Q: What does r2SCAN+rVV10 give for an MFM capacitor at V = 0 (film: Pca21 Hf<sub>0.5</sub>Zr<sub>0.5</sub>O<sub>2</sub> (001), both electrodes: TaN (111) with Ta termination) (8 cation layers thick, ordered alloy, rock-salt TaN strained to match the film, abrupt interfaces, single domain, polarization referenced to cubic fluorite, 1/2 extra O per outermost cation at the top interface, polarization pointing toward that interface) (remark: not checked against measurements; an electrode reconstructed)?
A: The out-of-plane zero-field polarization of the structure at the film center, relative to cubic fluorite is 55.0 μC cm⁻², the dielectric displacement at the film centre is 55.2 μC cm⁻² and the ε<sub>zz</sub> at the film center (relative to bulk at the same in-plane lattice) is 0.0 %.

Task: estimate the r2SCAN+rVV10 result for (0001)-oriented wurtzite-type Al<sub>0.86</sub>Sc<sub>0.14</sub>N between Mo-terminated MoN(0001) electrodes at zero bias (t = 8 cation layers, ordered zigzag chains of minority cations, MoN (NiAs type) strained to film, monodomain, abrupt interfaces) (remark: not checked against measurements).
Answer: out-of-plane zero-field polarization of the structure at the film center, relative to the layered hexagonal phase 125.4 μC cm⁻², dielectric displacement at the film centre 126.9 μC cm⁻², ε<sub>zz</sub> at the film center (relative to bulk at the same in-plane lattice) 0.2 % and average out-of-plane polar cation–anion displacement in the bulk 0.56 Å